Calculated properties

According to DFT-PBEsol, a thin film exposing the (110) face of MgLaNiAl (about 8 Å thick (on the ordered crystal's own axes), with In for the outermost Al) has a nearest-neighbor distance averaged over all atoms of 2.525 Å, a thickness between the outermost atoms of 7.054 Å and a nearest-neighbor distance between a substituted site and the rest of the film of 2.583 Å.

According to DFT (LDA), the orthorhombic IrAg2Zn8(001) surface (space group Immm) (11.3 Å film) has a WF of 4.02 eV.

According to DFT-r2SCAN, the triclinic Pt7Cu4(010) surface (space group P-1) (13.8 Å film) has a nearest-neighbor distance averaged over all atoms of 2.620 Å, a film thickness (nucleus to nucleus) of 12.87 Å and a shortest interatomic distance d_min of 2.490 Å.

At the DFT-r2SCAN level, orthorhombic ZrAu3 (space group Pmmn) shows a cell volume per atom of 18.3 A^3/atom.

At the DFT (LDA) level, trigonal Sn5S9Se (space group P3m1) shows a calculated widest band gap in the vicinity of the Fermi level of 0.657 eV and a calculated gap between the highest occupied and lowest unoccupied levels of 0.657 eV.

According to DD-r2SCANH, a substitutional Ti impurity at the Al site in monoclinic Sr3Al2As4 (space group C2/c) (1 in 8) has a calculated widest band gap in the vicinity of the Fermi level of 1.535 eV, a calculated gap between the highest occupied and lowest unoccupied levels of 1.535 eV, a total magnetic moment per cell of 1 μB and a maximum atom-resolved spin moment of 0.827 μB.

At the DFT-HSE06 level, tetragonal Ca2RhAgN (space group P4/mmm) shows a density of states N(E) averaged over approximately EF ± 0.4 eV of 0.328 states/eV per atom, a Hill-averaged shear modulus GH of 42.92 GPa, an isotropic Young's modulus in the Voigt–Reuss–Hill (VRH) scheme of 108.8 GPa, an elastic stiffness coefficient c11 of 118.3 GPa, an elastic stiffness coefficient c12 of 22.21 GPa and an elastic stiffness coefficient c13 of 45.51 GPa.

At the DFT-PBEsol level, a substitutional In impurity at the Al site in monoclinic Mg2RhAl4Ge2 (space group C2/m) (1 in 16) shows a unit-cell edge length a of 5.759 Å, a b of 5.749 Å, a lattice parameter c of 10.21 Å, an average bond length at the dopant site (11 nearest neighbors) of 2.880 Å and an atomic volume change ΔΩ/Ω0 of 1.359 %.